Calculated properties

ordered Hf₀.₅Zr₀.₅O₂ (space group Pc, no. 7), La atom occupying a Hf lattice site (LaHf), polar orthorhombic phase, Hf and Zr in alternate (001) planes, charge +1, spin 1, about C1 symmetry, nucleus: Zr with 7 O at 2.03 to 2.28 Å, 8.3 Å from the atom with the most spin; PBEsol on HSE06 geometries (remark: a lower, rearranged state exists; the defect's images may have set the spin's place; the isotropic part is numerically unsure by about 3 MHz; the isotropic part lacks core polarization); isotropic ⁹¹Zr hyperfine coupling a: -3.98 MHz
monoclinic ZrO₂, Au atom occupying a Zr lattice site (AuZr), charge +2, spin 1/2, about C1 symmetry, nucleus: Zr with 7 O at 2.03 to 2.28 Å, 2.17 Å from the atom with the most spin; DD-PBE0 on HSE06 geometries (remark: the isotropic part is numerically unsure by about 3 MHz; the isotropic part lacks core polarization); isotropic ⁹¹Zr hyperfine coupling a: 10.9 MHz